Simulation summary

Task: estimate the transition-state theory on optB88-vdW//r²SCAN+rVV10 result for the reaction HfCp(NMe2)3 → Hf(C5H5)(NMe2)2* + NMe2* (HfCp(NMe2)3 = (cyclopentadienyl)tris(dimethylamido)hafnium) at a full inhibitor layer of 3-hexyne (bound by hexyne → C6H9* + ½ H2; 3.2 per nm²), less one molecule per cell, on clean Ru(0001) (1.57 nm² supercell, gas pressure 10 Pa) (remark: not checked against measurements; the product can fall back, so it assumes a further step that takes 1 s; with estimated vibrations).
Answer: log10 of the net rate per site in s⁻¹, ignoring competing reactions (150 °C) -29.4, log10 of the net rate per site in s⁻¹, ignoring competing reactions (250 °C) -27.7 and log10 of the net rate per site in s⁻¹, ignoring competing reactions (350 °C) -26.5

Q: What does transition-state theory on optB88-vdW//r²SCAN+rVV10 give for the reaction O-H* + Ru(chd)(CO)3 → O-Ru(CO)3(chd·H)* (Ru(chd)(CO)3 = tricarbonyl(1,3-cyclohexadiene)ruthenium) at a full inhibitor layer of butylphosphonic acid (bound by BuPO3H2 + OH* → PC4H10O3* + H2O; 0.7 per nm²) on SiOCH, modeled as methylated amorphous SiO2 with 2.8 Si-CH3 and 1.4 OH per nm² (1.45 nm² supercell, gas pressure 10 Pa) (remark: not checked against measurements; a higher saddle may lie on the way; an unconfirmed saddle; one patch of a glass that a learned potential made; the product can fall back, so it assumes a further step that takes 1 s; the slab may have a lower form; with estimated vibrations)?
A: The log10 of the net rate per site in s⁻¹, ignoring competing reactions (150 °C) is -34.6, the log10 of the net rate per site in s⁻¹, ignoring competing reactions (250 °C) is -31.0 and the log10 of the net rate per site in s⁻¹, ignoring competing reactions (350 °C) is -28.6.

Task: estimate the transition-state theory on rev-vdW-DF2//r²SCAN+rVV10 result for the reaction O-H* + HfCp(NMe2)3 → O-Hf(C5H5)(NMe2)2* + HNMe2 (HfCp(NMe2)3 = (cyclopentadienyl)tris(dimethylamido)hafnium) at a full inhibitor layer of butyltrihydroxysilane (bound by Si(nBu)(OH)3 + OH* → SiC4H11O3* + H2O; 4.2 per nm²), less one molecule per cell, on amorphous HfO2 with 6.7 OH per nm² (1.19 nm² cell, gas at 10 Pa) (remark: not checked against measurements; a lower path may exist; from a constrained structure, not a true saddle; one patch of a glass that a learned potential made; the final products' energy is unknown; the reference layer relaxed to a lower form; with estimated vibrations).
Answer: log10 of the net rate per site in s⁻¹, ignoring competing reactions (150 °C) -53.5, log10 of the net rate per site in s⁻¹, ignoring competing reactions (250 °C) -44.6 and log10 of the net rate per site in s⁻¹, ignoring competing reactions (350 °C) -38.6

Q: What does transition-state theory on r²SCAN+rVV10 give for the reaction [C5H14NSi]* + Ta(NMe2)5 → NMe2* + [C5H14NSi]Ta(NMe2)4* (Ta(NMe2)5 = pentakis(dimethylamido)tantalum) at a full inhibitor layer of (dimethylamino)trimethylsilane (bound by SiMe3(NMe2) → SiC5H14N* + ½ H2; 2.0 per nm²) on bare W(110) (1.48 nm² cell, gas at 10 Pa) (remark: not checked against measurements; from a constrained structure, not a true saddle; the final products' energy is unknown; with estimated vibrations)?
A: The log10 of the net rate per site in s⁻¹, ignoring competing reactions (150 °C) is -52.5, the log10 of the net rate per site in s⁻¹, ignoring competing reactions (250 °C) is -43.7 and the log10 of the net rate per site in s⁻¹, ignoring competing reactions (350 °C) is -37.7.

Q: What does transition-state theory on ωB97M-V//r²SCAN+rVV10 give for the reaction N-H* + Ta(NtBu)(NMe2)3 → N-Ta(NtBu)(NMe2)2* + HNMe2 (Ta(NtBu)(NMe2)3 = (tert-butylimido)tris(dimethylamido)tantalum) on amorphous Si3N4 surface with 4.3 NH2 nm⁻² and 4.3 NH nm⁻² (1.16 nm² supercell, gas pressure 10 Pa) (remark: r2SCAN+rVV10 missed its lab check on sticking probabilities; crowded by its periodic images; its edge-sharing tetrahedra may be unusually reactive; one patch of a glass that a learned potential made; the slab has a lower form)?
A: The log10 of the net rate per site in s⁻¹, ignoring competing reactions (150 °C) is 3.5, the log10 of the net rate per site in s⁻¹, ignoring competing reactions (250 °C) is 2.1, the log10 of the net rate per site in s⁻¹, ignoring competing reactions (350 °C) is 1.1 and the log10 of the net rate per site in s⁻¹, ignoring competing reactions (450 °C) is 0.4.

Task: estimate the transition-state theory on r²SCAN+rVV10 result for the reaction O-H* + MoO2Cl2 → O-MoO2Cl* + HCl at a full inhibitor layer of ethanethiol (bound by EtSH + OH* → C2H5S* + H2O; 4.5 per nm²) on amorphous Al2O3 with 7.2 OH/nm² (1.11 nm² supercell, gas pressure 10 Pa) (remark: not checked against measurements; an unconfirmed saddle; one patch of a glass that a learned potential made; the separated products may be too high; the slab has a lower form; with estimated vibrations).
Answer: log10 of the net rate per site in s⁻¹, ignoring competing reactions (250 °C) -5.6, log10 of the net rate per site in s⁻¹, ignoring competing reactions (400 °C) -4.7 and log10 of the net rate per site in s⁻¹, ignoring competing reactions (550 °C) -4.2

Q: What does transition-state theory on optB88-vdW//r²SCAN+rVV10 give for the reaction [CH3O]* + RuCp2 → C5H5* + [CH3O]Ru(C5H5)* (RuCp2 = bis(cyclopentadienyl)ruthenium) at a full inhibitor layer of trimethoxy(propyl)silane (bound by Si(nPr)(OMe)3 → SiC5H13O2* + CH3O*; 1.7 per nm²), less one molecule per cell, on bare TiN(100) (1.78 nm² cell, gas at 10 Pa) (remark: not checked against measurements; from a constrained structure, not a true saddle; the constraint may raise the top; with estimated vibrations)?
A: The log10 of the net rate per site in s⁻¹, ignoring competing reactions (150 °C) is -30.9, the log10 of the net rate per site in s⁻¹, ignoring competing reactions (250 °C) is -24.9 and the log10 of the net rate per site in s⁻¹, ignoring competing reactions (350 °C) is -20.8.

Q: What does transition-state theory on r²SCAN+rVV10 give for the reaction [C2H5O]* + MoO2Cl2 → Cl* + [C2H5O]MoO2Cl at a full inhibitor layer of ethanol (bound by EtOH + OH* → C2H5O* + H2O; 3.4 per nm²), less one molecule per cell, on amorphous WO3 with an OH density of 4.1 nm⁻², as a model of native W oxide (1.46 nm² supercell, gas pressure 10 Pa) (remark: not checked against measurements; from a constrained structure, not a true saddle; one patch of a glass that a learned potential made; the true top may be higher; with estimated vibrations)?
A: The log10 of the net rate per site in s⁻¹, ignoring competing reactions (250 °C) is -3.0, the log10 of the net rate per site in s⁻¹, ignoring competing reactions (400 °C) is -2.5 and the log10 of the net rate per site in s⁻¹, ignoring competing reactions (550 °C) is -2.2.